DFT-r2SCAN run on WSi2 on a Si(110) substrate, with interfacial In finished: interface energy = 1.66 J/m²
DFT-r2SCAN run on TaV2 on BAs(001) finished: interface energy = 0.80 J/m²
DFT-r2SCAN run on Pb on a N-terminated diamond(111) substrate finished: interface energy = 3.20 J/m²
DFT-r2SCAN run on Zr3In on a 3C-SiC(110) substrate finished: interface energy = 1.22 J/m²